Calculated properties

Task: estimate the N12 result for TiTa2Ru [F-43m] (at 9 GPa) (remark: without LO-TO splitting).
Answer: highest phonon wavenumber at q = 0 (without LO–TO splitting) 268 cm-1

Task: estimate the optB88-vdW result for CaZnSi [P6₃/mmc].
Answer: DOS near EF (about ±0.2 eV) 0.240 states/eV per atom

Task: estimate the DFT (LDA) result for BeZnS₂ [P4̄m2].
Answer: formation energy referenced to the F4̄3m phases of ZnS and BeS 28.97 meV atom⁻¹

Task: estimate the DFT-PBEsol result for CuAlSe₂ [P3m1].
Answer: lowest zone-center optical phonon frequency (negative if imaginary) 43.73 cm-1

Q: What does DFT-PBEsol give for RbCsGaF₅ [Pmmm]?
A: The lowest zone-center optical phonon frequency (negative if imaginary) is 52.83 cm-1, the mean electronic dielectric constant ε∞ is 2.093 and the long-wavelength index of refraction (isotropic average) is 1.447.

Q: What does DFT (LDA) give for Ba₂ZnF₆ [P3̄m1] (+0.75% strain applied along the [0001] axis)?
A: The strain energy Es is 0.262 meV atom⁻¹ and the axial stress under uniaxial loading (tensile positive) is 0.821 GPa.

Task: estimate the PET-MAD-S 1.6 (machine-learned potential) result for CaZnAl [P6̄2m].
Answer: lowest zone-center optical phonon frequency (negative if imaginary) 100.2 cm-1

Task: estimate the MS2 result for InAl₃N₄ [P3m1] (pressurized to 8 GPa).
Answer: calculated Eg (direct) 1.601 eV

Q: What does SevenNet-l3i5 (machine-learned potential) give for SbB₃P₂As₂ [P3m1]?
A: The formation enthalpy is -0.12 eV atom⁻¹.

Q: What does evGW0@PBEsol give for RbKCa₂As₂ [P4mm]?
A: The calculated E_gap is 2.22 eV.

Q: What does DFT-r2SCAN give for RuRh [I4₁/amd]?
A: The DOS near EF (about ±0.2 eV) is 1.183 states/eV per atom, the mean Fermi velocity ⟨vF⟩ is 5.109 10⁵ m/s, the polarization-averaged intraband plasma energy is 8.702 eV, the Drude plasma frequency for light polarized in the basal plane is 8.990 eV, the Drude plasma energy ħω_p along the c axis is 8.095 eV and the product of resistivity and electron mean free path, averaged over directions is 4.080 10⁻¹⁶ Ω m².

Q: What does SG4 give for La3Zn2 [Immm]?
A: The formation enthalpy is -0.16 eV atom⁻¹.

Task: estimate the DFT-HSE06 result for BeZnCd₄S₆ [Cm].
Answer: calculated Eg (direct) 2.738 eV

Task: estimate the DFT-PBEsol result for HfSi5C6 [R3] (-3% biaxial strain in the (0001) plane).
Answer: lowest zone-center optical phonon frequency (negative if imaginary) 131.3 cm-1, mean electronic dielectric constant ε∞ 8.812, long-wavelength index of refraction (isotropic average) 2.969 and refractive index difference ne − no 0.076

Q: What does MS-PBEl give for MgTiSe3 [R-3]?
A: The CBM effective mass is 1.10 m_e.

Q: What does MACE-MPA-0 (machine-learned potential) give for La₂LuO₃ [P3̄m1]?
A: The C44 is 62.53 GPa, the Poisson's ratio (Voigt–Reuss–Hill average) is 0.298, the polycrystalline longitudinal sound velocity is 4.834 km/s, the vt (polycrystal) is 2.591 km/s and the θD from elastic constants is 344.6 K.